RbHS in R3m, at 3 GPa
functional: r2SCAN
H − H(Cmcm): 12.16 meV/atom